CsSi [Cmcm]; GGA-PBEsol; lattice constant a 5.584 Å; lattice constant b 13.37 Å; lattice constant c 3.896 Å
B<sub>2</sub>NP [R3m], (11-20) surface, 4.3 Å thick; GGA-PBEsol; mean distance to the nearest neighbour 1.609 Å; distance between the film's outermost nuclei 3.597 Å; shortest distance between two atoms 1.445 Å